Simulation summary

[r2SCAN shifted to the HSE06 gap] Fr2AmO2F4 (C2/m): refractive index at 589 nm (at 39° from c) = 1.59, refractive index at 589 nm (along b) = 1.62, refractive index at 589 nm (at 39° from a) = 1.82